Q: What does mTASK give for 2H-WSe2 (P63/mmc)?
A: The strong optical absorption onset E_onset at 10 μm⁻¹ is 1.870 eV, the reflectance at 589 nm is 33.53 %, the refractive index at a wavelength of 589 nm is 3.666, the extinction coefficient at 589 nm is 0.539, the refractive index at a wavelength of 193 nm is 2.413 and the extinction coefficient at 193 nm is 2.330.
When it is measured, the refractive index is 4.5.

Task: estimate the DFT (PBEsol) result for Rh6Pt (C2/m, #12) (+1.6% uniaxial strain parallel to [010]).
Answer: average DOS within approximately ±0.2 eV of the Fermi level 1.390 states/eV per atom, elastic strain energy 3.430 meV atom⁻¹ and stress along the uniaxial loading direction (positive for tension) 5.044 GPa

Task: estimate the PBEsol+SOC result for Cs2LiMnH6 (P-3m1, #164).
Answer: maximum spin magnetic moment on a single atom 2.052 μ_B

Task: estimate the SCAN+rVV10 result for Hf2GaC (R3m, #160) (pressure: 8 GPa).
Answer: volume per atom 15.1 Å3/atom